First-principles data

When K16LiMgV8Mn6H48 (space group No. 225) is calculated with r2SCAN+rVV10, the enthalpy of formation is -0.25 eV/atom.
When Nb3N4 (space group No. 162) is calculated with r2SCAN, the enthalpy of formation is -1.11 eV/atom.
When PrZn3MnN4 (space group No. 156) is calculated with r2SCAN (remark: 4f moments left out; the magnetic order is undecided), the largest atomic magnetic moment is 3.43 Bohr magnetons, the magnetisation μ_0M is 0.40 T, the magnitude of the spin polarisation of the Fermi-level density of states is 100 % and the energetic preference for ferromagnetism over the lowest-lying alternative ordering is 1 meV per magnetic atom.
When Rh2Pd3Bi4 (space group No. 11) is calculated with r2SCAN+rVV10, the enthalpy of formation is -0.23 eV/atom.
When LaIr2Al3 (space group No. 63) is calculated with the RPA on formation and cohesion (on r2SCAN's orbitals), the ACFDT-RPA formation energy is -0.85 eV/atom.
We ran r2SCAN+rVV10 on Sn(OH)Br (space group No. 19) and found that its density ρ is 4.82 g/cm3, its energy relative to competing phases is 10 meV atom⁻¹ and its cohesive energy is 3.61 eV/atom.
We ran r2SCAN+rVV10 on Ga2GeTe4 (space group No. 4) and found that its density ρ is 5.65 g/cm3, its energy relative to competing phases is 22 meV atom⁻¹ and its cohesive energy is 3.15 eV/atom.
We ran r2SCAN on Th2NiP2 (space group No. 194) and found that its enthalpy of formation is -1.49 eV/atom.
When the (112) facet of W2MnB4 (space group No. 71) is calculated with PBEsol, the γ_surf is 2.20 J/m^2.
When NiMn2O6 (space group P-31m) is calculated with r2SCAN+U+rVV10, the largest atomic magnetic moment is 2.66 Bohr magnetons, the magnetisation μ_0M is 0.76 T and the energetic preference for ferromagnetism over the lowest-lying alternative ordering is 1 meV per magnetic atom.
We ran r2SCAN on Sr2Cu3Co2N3 (space group No. 131) and found that its total magnetic moment per atom is 0.42 μB per atom.
We ran PBEsol+DMFT at 600 K with a fixed double counting on Ni5Rh6Be5 (space group No. 123) (double counting: fixed, kelvin: 600) and found that its magnetic-ion character at the poorer band edge in DMFT, set to 0 if gapless or if a wide band determines the gap is 0.00 %.
We ran revTPSS on Fe6BP2 (space group No. 189) and found that its largest atomic magnetic moment is 2.14 Bohr magnetons, its magnetisation μ_0M is 1.45 T, its magnitude of the spin polarisation of the Fermi-level density of states is 77 % and its energetic preference for ferromagnetism over the lowest-lying alternative ordering is 64 meV per magnetic atom.
We ran r2SCAN+rVV10 on In2SiS5 (space group No. 1) and found that its density ρ is 3.54 g/cm3, its energy relative to competing phases is 27 meV atom⁻¹ and its cohesive energy is 3.92 eV/atom.
When Hg2SnSe2 (space group No. 166) is calculated with r2SCAN+rVV10, the lowest intraband plasma frequency over all polarization directions is 4.56 eV, the largest plasma energy ħω_p along any direction is 5.05 eV, the ω_p (E ∥ a) is 5.05 eV, the b-axis plasma frequency is 5.05 eV, the plasma frequency for light polarized along c is 4.56 eV and the root-mean-square band velocity at E_F is 7.48 10⁵ m/s.
We ran r2SCAN+DMFT at 600 K with a fixed double counting on Ti4Ta2C5 (space group No. 12) and found that its magnetic-ion character at the poorer band edge in DMFT, set to 0 if gapless or if a wide band determines the gap is 0.00 %.
We ran r2SCAN+U on MnGa3O6 (space group No. 12) and found that its density ρ is 5.79 g/cm3 and its energy relative to competing phases is 73 meV atom⁻¹.
When tricopper silicide (Cu3Si) (space group No. 59) (spin polarisation off) is calculated with r2SCAN, the density ρ is 7.80 g/cm3, the cohesive energy is 4.15 eV/atom and the electronic DOS g(E_F) is 0.244 per eV per atom.
We ran r2SCAN+rVV10 on InAlSe2S (space group No. 62) and found that its total magnetic moment per atom is 0.00 μB per atom.
When the (210) facet of WNiB (space group No. 62) (spin polarisation off) is calculated with r2SCAN, the γ_surf is 2.98 J/m^2.
When Zn2AuInO4 (space group No. 160) (temperature: 300, doping: 20) is calculated with r2SCAN, the calculated E_g with SOC (negative values indicate band overlap) is 0.09 eV.
We ran r2SCAN on Ba3MoS6 (space group No. 1) and found that its density ρ is 4.05 g/cm3, its energy relative to competing phases is 63 meV atom⁻¹ and its cohesive energy is 4.65 eV/atom.
When ordered W0.5Mo0.5Fe (space group No. 160) is calculated with r2SCAN, the volume per atom is 13.4 Å^3/atom.
We ran r2SCAN+rVV10 on Ag2Bi2O3 (space group P-1) and found that its volume per atom is 17.5 Å^3/atom.
We ran r2SCAN on Sr3Cu2O4 (space group No. 12) and found that its volume per atom is 16.8 Å^3/atom.
When Sr2AgF7 (space group No. 14) is calculated with r2SCAN, the total magnetic moment per atom is 0.00 μB per atom.
We ran r2SCAN on ErCrCoSi2 (space group No. 67) and found that its density ρ is 7.18 g/cm3, its energy relative to competing phases is 63 meV atom⁻¹ and its electronic DOS g(E_F) is 0.38 per eV per atom.
We ran r2SCAN on Ca3IrO5 (space group No. 123) and found that its density ρ is 5.29 g/cm3, its energy relative to competing phases is 319 meV atom⁻¹, its cohesive energy is 5.24 eV/atom and its electronic DOS g(E_F) is 0.08 per eV per atom.
When Cs2NiCoO4 (space group No. 5) is calculated with r2SCAN+U, the bulk modulus is 55 GPa.
We ran r2SCAN+rVV10 on CrVTe4 (space group No. 14) and found that its density ρ is 6.69 g/cm3, its energy relative to competing phases is 24 meV atom⁻¹, its cohesive energy is 3.56 eV/atom and its electronic DOS g(E_F) is 0.32 per eV per atom.
We ran r2SCAN+U on Mg12Cd2Zn4Ni3O21 (space group Cm) and found that its shear modulus is 100 GPa and its modulus of elasticity is 251 GPa.
We ran r2SCAN+rVV10 on Cr2Ge3O10 (space group Cm) and found that its density ρ is 5.74 g/cm3 and its electronic DOS g(E_F) is 0.04 per eV per atom.